{"formula": "non-crystalline InGaZnO4 formed by cooling at 270 kelvin per picosecond", "case": "In atom (bonded to 6 O at 2.09 to 2.36 Å), melt-quench model no. 7, without defects", "xc": "DFT (r2SCAN)", "remark": "such values missed their lab check, which had only other elements; a learned potential made the glass", "¹¹⁵In quadrupolar coupling constant C_Q [MHz]": 109, "quadrupolar asymmetry parameter ηQ": 0.64}